{"compound": "Si hopping along Si²⁺-O-Si⁴⁺ at a Si(001)/SiO2 interface, model A (across 17: Si-O-Si 144°)", "method": "PET-MAD (a learned potential)", "formation energy with respect to the atom in crystalline silicon [eV]": 2.41, "net energy change on hopping [eV]": 0.674}
{"compound": "Ge hopping along O-Si⁴⁺-O at a Si(110)/SiO2 interface, model D (around 20: Si-O-Si 140° and 144°) at -5.0% strain", "method": "HSE06 (CP2K, on a learned potential's structure)", "formation energy with respect to the atom in crystalline silicon [eV]": 5.90, "Em [eV]": 0}